Computed values

With r²SCAN, we obtain for the (001) surface of Ba2Mg2ScBi4 in C2/m (21.6 Å film) a vacuum work function of 2.65 eV. Calculations on monoclinic intermetallic Au6Ag2Zn3 in C2/m with HISS yield a density of states within about 0.4 eV of the Fermi energy of 0.212 states/eV per atom. Calculations on a neutral missing Hg atom (v_Hg) in rhombohedral ordered K0.5Na0.5HgBr3 in R-3 (40-site supercell) with PBEsol yield a total magnetic moment per cell of 2 μB and a highest spin moment of any atom of 0.148 μB. Calculations on the (001) surface plane of monoclinic yttrium scandium telluride YSc2Te4 in C2/m (19.2 Å thick) with SevenNet-l3i5 (machine-learned potential) yield a γ_surf of 0.84 J/m². Calculations on PbSnSe2 in R3m with r2SCAN+rVV10 yield an average volume per atom of 28.8 Å^3/atom. Calculations on orthorhombic intermetallic Au6InSn3 in Cmc21 with PBEsol yield a bulk modulus of 95 GPa. With LDA, we obtain for a neutral missing N atom (v_N) (site 2 of 2) in monoclinic scandium titanium nitride ScTi5N6 in C2/m (36-atom simulation cell, with respect to the elemental phases) (remark: doubtful: it includes the strain energy of another functional's geometry) a ΔEf of 3.59 eV. Calculations on monoclinic In2GaBSb4 in Pm with r²SCAN yield a crystal density of 5.702 g/cm³, an average nearest-neighbor distance ⟨dNN⟩ of 2.533 Å, an average distance d_avg from B to the 4 nearest atoms of 2.423 Å and an average distance d_avg from Ga to the 4 nearest atoms of 2.721 Å. With r2SCAN+D4, we obtain for a neutral missing Cd atom (v_Cd) (next to 3 S and 1 Te) in trigonal Mg3Cd3STe5 in P3m1 (48-site supercell) (remark: doubtful: the moment doesn't fit the electron count, so bands are partly filled on this k-mesh) a total magnetic moment per cell of 1.556 μB and a highest spin moment of any atom of 0.405 μB. With r²SCAN, we obtain for Pb substituting for Cu in SrCuAs in P63/mmc (1 in 8) an energy of substitution of 1.83 eV. Calculations on Si incorporated on the Ga sublattice (Si_Ga) (site 2 of 3) in orthorhombic ordered Ga0.875Al0.125As in Fmm2 (1 out of 14) with r²SCAN yield an a of 8.073 Å, a lattice parameter b of 16.05 Å, a unit-cell edge length c of 11.32 Å, a doped-site bond distance d_avg, averaged over the 4 nearest neighbours of 2.402 Å and a change in cell volume per atom of 0.676 %. Calculations on a sheet of BaBi2F12 in P-1 (1 layer) with rVV10 yield a calculated band gap Eg of 2.59 eV. Calculations on a neutral native O interstitial (O_i) in cubic cadmium tin oxide Cd6SnO8 in Fm-3m (30-atom simulation cell, with respect to the elemental phases) with MACE-MPA-0 (machine-learned potential) yield a ΔEf of 1.18 eV. With r²SCAN, we obtain for trigonal tantalum tungsten nitride TaWN in P31m a density of states within about 0.4 eV of the Fermi energy of 0.436 states/eV per atom. With r²SCAN, we obtain for the (001) surface of PbPo in Fm-3m (6.6 Å film) a VBM depth below vacuum of 4.51 eV. With HSE06, we obtain for the (001) surface plane of monoclinic platinum germanide Pt5Ge2 in C2/c (11.1 Å thick) a vacuum work function of 4.82 eV.